First-principles data

ωB97M-V//ωB97X-D3(BJ) gives the reaction SnCl₂Br(g) → SnCl₂(g) + Br(g) (remark: not checked against measurements) a BDE at 0 K of 1.27 eV. CCSD(T)//ωB97X-D3(BJ) predicts that the gas-phase dissociation AsH2(CF3) → AsH(CF3) + H (remark: not checked against measurements) has a BDE at 0 K of 3.13 eV. CCSD(T)//ωB97X-D3(BJ) predicts that the gas-phase dissociation RhOI2 → RhI2 + O (remark: not checked against measurements; some of this molecule's thresholds have a large triples correction; a ground state's spin is unsure) has a BDE at 0 K of 3.91 eV. CCSD(T)//ωB97X-D3(BJ) gives the reaction HOCH₂CH₂OH(g) → HOCHCH₂OH(g) + H(g) (parent molecule: ethylene glycol) (remark: not checked against measurements) a BDE at 0 K of 4.02 eV. CCSD(T)//ωB97X-D3(BJ) gives the dissociation of gaseous La(NH₂)₂ into La(NH₂) and NH₂ (remark: not checked against measurements) a BDE at 0 K of 3.73 eV. CCSD(T)//ωB97X-D3(BJ) predicts that the gas-phase dissociation InCl2(NH3) → InCl2 + NH3 (remark: not checked against measurements) has a BDE at 0 K of 0.89 eV. B2GP-PLYP-D3(BJ)//ωB97X-D3(BJ) predicts that the reaction IrI₂(g) → IrI(g) + I(g) (remark: not checked against measurements; includes a large, rough spin-orbit shift) has a BDE at 0 K of 2.80 eV. PBE0-D3(BJ)//ωB97X-D3(BJ) gives the gas-phase dissociation SiPh(OMe)2 → Si(OMe)2 + Ph (remark: not checked against measurements) a BDE at 0 K of 2.24 eV. CCSD(T)//ωB97X-D3(BJ) gives the reaction SCl₂(g) → SCl(g) + Cl(g) (remark: not checked against measurements) a BDE at 0 K of 2.52 eV. ωB97M-V//ωB97X-D3(BJ) gives the gas-phase dissociation Rh(MeCp)2 → Rh(MeCp) + MeCp (remark: not checked against measurements) a BDE at 0 K of 3.72 eV. ωB97M-V//ωB97X-D3(BJ) gives the reaction TeOCl(g) → TeCl(g) + O(g) (remark: not checked against measurements) a BDE at 0 K of 3.46 eV. r²SCAN-D4//ωB97X-D3(BJ) predicts that the gas-phase dissociation CuCp(PH3) → Cu(PH3) + Cp (remark: not checked against measurements) has a BDE at 0 K of 3.63 eV.